We ran SevenNet-0 (machine-learned potential) on ScFeGe (space group I4/mmm) (remark: doubtful: it relaxed to a cell whose proportions differ from the given one's by over 8%) and found that its bulk modulus is 94 GPa.
When BaZnIn (space group C2/m) is calculated with PET-OMat-S (machine-learned potential) (remark: doubtful: it relaxed to a cell whose proportions differ from the given one's by over 8%), the bulk modulus is 26 GPa.
When Pb₂GeBr₆ (space group P3̄1m) is calculated with r²SCAN+rVV10, the bulk modulus is 17 GPa.
We ran MACE-MPA-0 (machine-learned potential) on TiNi₆Ge₆ (space group P6/mmm) and found that its bulk modulus is 159 GPa.
We ran DFT (r2SCAN) on Na5Li3 (space group Im-3m) and found that its bulk modulus is 9 GPa.
When TiMoAl₂ (space group Imm2) is calculated with DFT (PBEsol), the bulk modulus is 147 GPa.
We ran MACE-MPA-0 (machine-learned potential) on Ti₃PdPt₂In₃ (space group P6̄) and found that its bulk modulus is 127 GPa.
When K₂MgSnTe₄ (space group I4̄2m) is calculated with PET-OMat-S+D3(BJ) (machine-learned potential), the bulk modulus is 21 GPa.
When Y₃NpSb₄ (space group Pm3̄m) is calculated with DFT (PBEsol), the bulk modulus is 67 GPa.
We ran DFT (PBEsol) on BaFeRhAs₂ (space group I4̄m2) and found that its bulk modulus is 86 GPa.
We ran DFT (r2SCAN) on Ga2AlAsTeS2 (space group Cm) and found that its bulk modulus is 48 GPa.
When ZrReS₄ (space group C2/m) is calculated with rVV10, the bulk modulus is 44 GPa.
When Ta3Ni4 (space group I4/mmm) is calculated with MACE-MPA-0 (machine-learned potential), the bulk modulus is 171 GPa.
When Sc₅IrIn₄ (space group P4/mmm) is calculated with MACE-MPA-0 (machine-learned potential), the bulk modulus is 71 GPa.
When BaScTe₃ (space group C2/m) is calculated with PET-OMAD-S+D3(BJ) (machine-learned potential), the bulk modulus is 34 GPa.
When VMoNi₈ (space group P4/m) is calculated with DFT (PBEsol), the bulk modulus is 246 GPa.
When Al₂SeSCl₂ (space group Pm) is calculated with HSE06+D3, the bulk modulus is 21 GPa.
When Ni₆Ge₂Si (space group P6̄2m) is calculated with MACE-MPA-0 (machine-learned potential), the bulk modulus is 180 GPa.
When Sr₂Au₃Al₆ (space group P6̄2m) is calculated with PET-OMAD-S (machine-learned potential), the bulk modulus is 70 GPa.
When Mg₂HfGeO₆ (space group R3) is calculated with SevenNet-0 (machine-learned potential), the bulk modulus is 147 GPa.
We ran DFT (PBEsol) on CsKSiF6 (space group F-43m) and found that its bulk modulus is 19 GPa.
When TiRh5 (space group Cmmm) is calculated with PET-OMAD-S (machine-learned potential), the bulk modulus is 249 GPa.
We ran SevenNet-l3i5 (machine-learned potential) on Ta₃GeSi₅ (space group C2) and found that its bulk modulus is 161 GPa.
We ran DFT (PBEsol) on Ag₂CdSiSe₂Te₂ (space group Fmm2) and found that its bulk modulus is 52 GPa.